Mg-Zr-Rh-Tl compound MgZrRhTl (#216)
functional: r2SCAN
formation energy from the elements: -0.33 eV per atom

lithium vanadium disulfide (LiVS2) (#160)
functional: PBEsol
formation energy from the elements: -1.25 eV per atom